Computed values

Q: What does r2SCAN meta-GGA give for CaC (Cmcm)?
A: The formation energy per atom is -0.2 eV/atom.

Task: estimate the r2SCAN meta-GGA result for tetragonal intermetallic CaMgAg5 (I-4m2).
Answer: formation energy per atom -0.2 eV/atom

Task: estimate the r2SCAN meta-GGA result for tetragonal intermetallic NiCu3Ga4Al4 (I-42m).
Answer: formation energy per atom -0.2 eV/atom

Task: estimate the r2SCAN meta-GGA result for half-Heusler ErNiSb.
Answer: formation energy per atom -1.0 eV/atom

Q: What does r2SCAN meta-GGA give for orthorhombic strontium cerium oxide Sr2CeO4 (Pnma)?
A: The formation energy per atom is -3.2 eV/atom.

Task: estimate the r2SCAN meta-GGA result for orthorhombic scandium carbide ScC (Pmmn).
Answer: formation energy per atom -0.6 eV/atom

Q: What does r2SCAN+U give for tetragonal cesium cobalt tin oxide Cs2CoSnO4 (I-4)?
A: The formation energy per atom is -1.6 eV/atom.

Q: What does HSE06 hybrid DFT give for monoclinic platinum hafnium oxide Pt3HfO8 (P2/m)?
A: The formation energy per atom is -1.2 eV/atom.

Q: What does r2SCANh give for triclinic lanthanum bismuth technetium oxide LaBiTc2O10 (P1)?
A: The formation energy per atom is -1.8 eV/atom.

Q: What does r2SCAN meta-GGA give for Ta4ReC4 (I4/m)?
A: The formation energy per atom is -0.5 eV/atom.

Task: estimate the r2SCAN+U result for triclinic zinc iron tungsten oxide Zn2FeWO6 (P1).
Answer: formation energy per atom -1.8 eV/atom

Task: estimate the r2SCAN meta-GGA result for orthorhombic scandium silicide Sc2Si3 (Fdd2).
Answer: formation energy per atom -0.6 eV/atom

Task: estimate the r2SCAN+rVV10 result for monoclinic indium gallium sulfide InGa3S4 (P21/m).
Answer: formation energy per atom -0.7 eV/atom

Task: estimate the r2SCAN+rVV10 result for monoclinic F4HP (P21/c).
Answer: formation energy per atom -2.3 eV/atom

Task: estimate the r2SCAN meta-GGA result for trigonal AgBa3LaMn2O9 (P321).
Answer: formation energy per atom -2.6 eV/atom

Task: estimate the r2SCAN meta-GGA result for orthorhombic sodium platinum rhodium oxide NaPtRhO4 (Pmmn).
Answer: formation energy per atom -1.1 eV/atom

Task: estimate the r2SCAN+rVV10 result for trigonal barium yttrium phosphide BaY5P4 (P-3m1).
Answer: formation energy per atom -1.5 eV/atom

Q: What does r2SCAN meta-GGA give for monoclinic nickel cobalt telluride NiCo2Te4 (C2/m)?
A: The formation energy per atom is -0.1 eV/atom.

Q: What does r2SCAN meta-GGA give for rhombohedral B2O6ScV (R-3)?
A: The formation energy per atom is -2.9 eV/atom.

Q: What does r2SCAN meta-GGA give for CuPb2 (P42/mnm)?
A: The formation energy per atom is 0.2 eV/atom.

Q: What does r2SCAN+rVV10 give for cubic lithium zinc iodide Li2ZnI4 (Fd-3m)?
A: The formation energy per atom is -1.1 eV/atom.

Q: What does r2SCAN meta-GGA give for CuAlS2 (Pmc21)?
A: The formation energy per atom is -1.0 eV/atom.

Task: estimate the r2SCAN meta-GGA result for monoclinic Bi3Ge3LaS9Se3 (Cc).
Answer: formation energy per atom -0.7 eV/atom

Q: What does r2SCAN+rVV10 give for tetragonal InPS4 (I-4)?
A: The formation energy per atom is -0.5 eV/atom.